DFT results

r²SCAN+rVV10 gives RbYPuBr6 (P-31c) an electron effective mass m* of 6.40 m0.